Calculated properties

interstitially incorporated Ga in amorphous Ta39Al14N47, largest interstitial voids as initial sites, relaxed, arithmetic mean over sites by PBEsol on r2SCAN geometries (remark: not checked against measurements; a learned potential made the glass) -> insertion energy relative to bulk Ga 1.48 eV
Ta4N3 (I4/mmm), Si on N's site, vacancy-ordered rock-salt structure, the lowest of the inequivalent sites by optB86b-vdW on r2SCAN geometries (remark: not checked against measurements) -> solution energy of Si relative to bulk Si and N2 5.61 eV
interstitial Ir atom in organosilicate glass (SiCOH) with a single methyl group per Si, total cell charge 0, mean over cells of the lowest-energy site by PBEsol on r2SCAN geometries (remark: not checked against measurements; the glass is a bond-switching model) -> insertion energy relative to bulk Ir 4.21 eV, solution energy relative to a free Ir atom -4.16 eV
Ta2AlC (No. 194), one F atom captured by the Al monovacancy, F coordination: 2 Al + 2 Ta, incl. E_f(V_Al) vs. elemental Al, F source: HF, H2 released by RPBE on rescaled r2SCAN geometries (remark: not checked against measurements) -> heat of solution without zero-point correction 2.56 eV, zero-point-corrected dissolution energy (zero-point term from r²SCAN) 2.51 eV
Ta (tantalum metal) (No. 229), Li_Ta by RPBE on r2SCAN geometries (remark: not checked against measurements) -> heat of solution of Li from bulk lithium 1.52 eV
Mo3Si (trimolybdenum silicide) (No. 223), Sb_Mo by PBEsol on r2SCAN geometries (remark: not checked against measurements) -> Sb impurity formation energy, referenced to bulk Sb and bulk Mo 3.43 eV
Nb4N3 (I4/mmm), Ga on Nb's site, the lowest of the inequivalent sites by RPBE on r2SCAN geometries (remark: not checked against measurements) -> Ga impurity formation energy, referenced to bulk Ga and bulk Nb 2.53 eV
ZrB2 (zirconium diboride) (No. 191), Nb_Zr by RPBE on r2SCAN geometries (remark: not checked against measurements; may not be converged with the cell's size) -> Nb impurity formation energy, referenced to bulk Nb and bulk Zr 0.81 eV
an extra Ni atom in amorphous SiO2 with one OH group to six Si, charge +2, Fermi level at mid-gap, mean over cells' lowest sites by PBEsol on r2SCAN geometries (remark: not checked against measurements; the glass is a bond-switching model) -> insertion energy relative to bulk Ni 4.39 eV, solution energy relative to a free Ni atom -1.07 eV
W2C (tungsten semicarbide) (No. 162), In_C, lowest-energy inequivalent site by r2SCAN meta-GGA (remark: not checked against measurements) -> solution energy of In relative to bulk In and diamond 7.39 eV
Ta4N5 (No. 87), Cd_Ta by PBEsol on r2SCAN geometries (remark: not checked against measurements) -> Cd impurity formation energy, referenced to bulk Cd and bulk Ta 5.19 eV
ZrSi2 (zirconium disilicide) (No. 63), Ta_Si, lowest-energy inequivalent site, rich limits bounded by the elemental phases or spontaneous vacancy formation, competing compounds not considered by r2SCAN meta-GGA (remark: not checked against measurements) -> dissolution energy of Ta from bulk Ta (Zr-rich) 0.81 eV, dissolution energy of Ta from bulk Ta (Si-rich) 1.60 eV
Ga2O3 glass, one Kr atom, site of lowest insertion energy in one supercell, nearest atom of the unperturbed glass 1.38 Å from its center, tightest contact Kr–O 2.78 Å by r2SCAN on r2SCAN+rVV10 geometries (remark: not checked against measurements; a learned potential made the glass; bonds of the glass change) -> insertion energy (from the gas phase, negative when bound) 1.53 eV
MoN (molybdenum mononitride) (No. 62), Fe_Mo, chemical potentials bounded by the elemental phases or spontaneous vacancy formation, competing compounds not considered by PBEsol on r2SCAN geometries (remark: not checked against measurements; the perfect host can distort, which makes this less sure) -> dissolution energy of Fe from bulk Fe (Mo-rich) 1.21 eV, dissolution energy of Fe from bulk Fe (N-rich) 0.13 eV
additional Rh atom in BPSG containing three B and two P atoms for every 14 Si atoms, defect charge +3, EF at mid-gap, mean over cells (lowest-energy site in each) by PBEsol on r2SCAN geometries (remark: not checked against measurements; the glass is a bond-switching model) -> insertion energy relative to bulk Rh 9.30 eV, solution energy relative to a free Rh atom 2.62 eV
Ni2Al3 (P-3m1), Zr on Ni's site, rich limits set by the pure elements or spontaneous vacancies, ignoring other compounds by optB86b-vdW on r2SCAN geometries (remark: not checked against measurements) -> dissolution energy of Zr from bulk Zr (Ni-rich) 2.66 eV, dissolution energy of Zr from bulk Zr (Al-rich) 1.11 eV
interstitially incorporated Ir in amorphous GeO2, total cell charge 0, mean over cells of the lowest-energy site by DD-PBE0 on r2SCAN geometries (remark: not checked against measurements; a learned potential made the glass) -> solution energy relative to a free Ir atom -2.85 eV
V2AlC (vanadium aluminum carbide) (No. 194), Au_Al by RPBE on r2SCAN geometries (remark: not checked against measurements) -> Au impurity formation energy, referenced to bulk Au and bulk Al 0.39 eV
WSi2 (tungsten disilicide) (No. 139), one P atom captured by the Si monovacancy, P coordinated by 5 W and 9 Si, vacancy formation energy included, P from PH3 releasing H2, removed Si referenced to elemental Si by r2SCAN meta-GGA (remark: not checked against measurements; vacancy energies converge slowly with the cell's size in this crystal) -> heat of solution without zero-point correction 0.47 eV, ZPE-corrected solution energy 0.29 eV
WC (tungsten carbide) (No. 187), B_i, energetically preferred site, surrounded by 3 C, B chemical potential set by rhombohedral α-B by r2SCAN+rVV10 on rescaled r2SCAN geometries (remark: not checked against measurements) -> heat of solution without zero-point correction 0.80 eV
TiB2 (P6/mmm), Mg on Ti's site by PBEsol on r2SCAN geometries (remark: not checked against measurements; may not be converged with the cell's size) -> Mg impurity formation energy, referenced to bulk Mg and bulk Ti 3.36 eV
TiC (titanium monocarbide) (No. 225), In_C by r2SCAN meta-GGA (remark: not checked against measurements) -> solution energy of In relative to bulk In and diamond 6.34 eV
ZrO2 glass, one triplet O2 molecule, site of lowest insertion energy in one supercell, nearest atom of the unperturbed glass 2.26 Å from its center, tightest contact O–O 2.31 Å by rev-vdW-DF2 on r2SCAN+rVV10 geometries (remark: not checked against measurements; a learned potential made the glass; the search can miss sites where the gas takes an electron or reacts) -> insertion energy (from the gas phase, negative when bound) 0.70 eV
TaC (tantalum monocarbide) (No. 225), vanadium dopant on a Ta site, chemical potentials bounded by the elemental phases or spontaneous vacancy formation, competing compounds not considered by PBEsol on r2SCAN geometries (remark: not checked against measurements) -> dissolution energy of V from bulk V (Ta-rich) -0.38 eV, dissolution energy of V from bulk V (C-rich) -0.81 eV